Computed values

orthorhombic Bi$_2$GeO$_5$(100) on a hexagonal MgTe(11$\bar{2}$0) substrate by r²SCAN+rVV10 => work of separation 1.18 J/m², shortest distance across 2.01 Å, interface dipole -1.71 eV
trigonal TiSe$_2$(0001) on an orthorhombic BaPdS$_2$(110) substrate by r²SCAN+rVV10 (remark: this method failed a lab check: work of separation) => work of separation 0.459 J/m²
Ia-3 In2O3(100) on P-421m AgYTe2(001) by r²SCAN+rVV10 => work of separation 1.62 J/m², shortest distance across 2.05 Å, interface dipole 0.152 eV
orthorhombic ZrGeTe$_4$(010) on a pyrochlore La$_2$Zr$_2$O$_7$(110) substrate by r²SCAN+rVV10 => work of separation 0.462 J/m², shortest distance across 3.10 Å, interface dipole 0.0272 eV
orthorhombic Sb$_2$Se$_3$(100) on a rhombohedral KYS$_2$(10$\bar{1}$4) substrate, coincidence cell 2 by r²SCAN+rVV10 => work of separation 0.270 J/m², shortest distance across 3.08 Å, interface dipole 0.134 eV
fcc Al(110) on a rhombohedral TlSbTe$_2$(10$\bar{1}$4) substrate by r²SCAN+rVV10 (remark: this method failed a lab check: work of separation) => work of separation 0.840 J/m²
tetragonal TaTe$_4$(100) on a tetragonal BAsO$_4$(100) substrate by r²SCAN+rVV10 (remark: this method failed a lab check: work of separation) => work of separation 0.170 J/m²
Fm-3m TiN(100) on Pbcm CaNb2O4(100) by r²SCAN+rVV10 (remark: this method failed a lab check: work of separation) => work of separation 1.21 J/m²
cubic SrTl(110) on a cubic GaAs(110) substrate by r²SCAN+rVV10 (remark: this method failed a lab check: work of separation) => work of separation 1.31 J/m²
orthorhombic Rb$_2$S$_3$(110) on a hexagonal GaN(10$\bar{1}$0) substrate, coincidence cell 2 by r²SCAN+rVV10 => work of separation 0.562 J/m², shortest distance across 2.35 Å, interface dipole -1.95 eV
tetragonal HfO$_2$(100) on a hexagonal AlN(11$\bar{2}$0) substrate by r²SCAN+rVV10 => work of separation 2.14 J/m², shortest distance across 1.79 Å, interface dipole -1.62 eV
I-42d CuInSe2(110) on F-43m BP(110) by r²SCAN+rVV10 => work of separation 1.02 J/m², shortest distance across 2.07 Å, interface dipole -0.676 eV
TiN(001) on CeO2(110) (fluorite structure) by r²SCAN+rVV10 (remark: this method failed a lab check: a work of adhesion's change between two substrates) => work of separation 1.97 J/m², work of adhesion (at most twice the metal's surface energy) 1.97 J/m², contact angle 84.0 degrees
cubic LiCl(100) on an orthorhombic SrSnO$_3$(010) substrate by r²SCAN+rVV10 => work of separation 0.750 J/m², shortest distance across 1.83 Å, interface dipole 2.09 eV
hexagonal Sm(0001) on a η′-Cu$_6$Sn$_5$(110) substrate by r²SCAN+rVV10 => work of separation 2.66 J/m², shortest distance across 2.75 Å, contact potential -1.08 eV
cubic BaZrO$_3$(110) on a β-PbF$_2$(110) substrate, coincidence cell 2 by r²SCAN+rVV10 => work of separation 1.36 J/m², shortest distance across 2.14 Å, interface dipole 0.994 eV
tetragonal TiAl(101) on an orthorhombic Mg$_2$SiO$_4$(100) substrate by r²SCAN+rVV10 (remark: this method failed a lab check: work of separation) => work of separation 1.09 J/m²
cubic SrSe(100) on a tetragonal Ba$_2$SnO$_4$(001) substrate by r²SCAN+rVV10 => work of separation 0.417 J/m², shortest distance across 2.85 Å, interface dipole 1.22 eV
body-centered tetragonal In(101) on a tetragonal HfH$_2$(101) substrate, coincidence cell 2 by r²SCAN+rVV10 => work of separation 1.80 J/m², shortest distance across 2.75 Å, contact potential 0.165 eV
cubic Ca$_3$SnO(110) on a triclinic Te$_3$SeO$_8$(001) substrate by r²SCAN+rVV10 => work of separation 1.30 J/m², shortest distance across 2.33 Å, interface dipole -1.25 eV
tetragonal Ti$_5$Se$_4$(100) on a hexagonal Ru(0001) substrate, coincidence cell 3 by r²SCAN+rVV10 => work of separation 2.07 J/m², shortest distance across 2.34 Å, contact potential -1.60 eV
F-43m AlP(110) on P42/mnm NiF2(100) by r²SCAN+rVV10 => work of separation 1.38 J/m², shortest distance across 1.75 Å, interface dipole -0.294 eV
P63/mmc MoTe2(0001) on Immm Na2PtO2(011) by r²SCAN+rVV10 => work of separation 0.443 J/m², shortest distance across 3.14 Å, interface dipole 1.90 eV
tetragonal Sn(100) on a cubic LiZn(100) substrate by r²SCAN+rVV10 => work of separation 1.58 J/m², shortest distance across 2.87 Å, contact potential 0.666 eV
half-Heusler LiZnP(110) on a tetragonal BaTiO$_3$(110) substrate by r²SCAN+rVV10 => work of separation 1.20 J/m², shortest distance across 1.93 Å, interface dipole 0.663 eV
hexagonal Ti(0001) on a tetragonal Ag$_2$BaGeS$_4$(100) substrate by r²SCAN+rVV10 (remark: this method failed a lab check: work of separation) => work of separation 2.73 J/m²
Fm-3m LiF(100) on Fd-3m Si(100), fit 3 by r²SCAN+rVV10 => work of separation 0.315 J/m², shortest distance across 1.73 Å, interface dipole -1.71 eV
fcc Ac(100) on a hexagonal Ru(10$\bar{1}$0) substrate, coincidence cell 3 by r²SCAN+rVV10 => work of separation 3.44 J/m², shortest distance across 2.76 Å, contact potential -2.14 eV
trigonal Ta$_2$C(01$\bar{1}$1) on a skutterudite IrAs$_3$(110) substrate by r²SCAN+rVV10 (remark: this method failed a lab check: work of separation) => work of separation 2.76 J/m²
rhombohedral KPrO$_2$(10$\bar{1}$4) on a cubic Si(110) substrate by r²SCAN+rVV10 => work of separation 0.835 J/m², shortest distance across 1.63 Å, interface dipole -2.45 eV
tetragonal Hf$_3$Te$_2$(001) on a fcc Al(100) substrate by r²SCAN+rVV10 => work of separation 0.448 J/m², shortest distance across 3.17 Å, contact potential -0.216 eV
hexagonal Re(0001) on a cubic CdS(111)A substrate by r²SCAN+rVV10 (remark: this method failed a lab check: work of separation) => work of separation 2.06 J/m²